Simulation summary

## UO2Br [Cmcm], +0.8% uniaxial strain along [100]
B3PW91 results
net magnetic moment: 0.2 μB/atom

## KFeF$_{6}$ [R-3, rhombohedral], lattice fixed to that of KOsF$_{6}$
r2SCAN results
net magnetic moment: 0.4 μB/atom

## MnBSbO [Pmc2$_{1}$, orthorhombic], lattice fixed to that of MnBAsO
PBEsol results
net magnetic moment: 0.0 μB/atom

## Mn$_{2}$C [Pnnm, orthorhombic]
PBEsol results
net magnetic moment: 1.0 μB/atom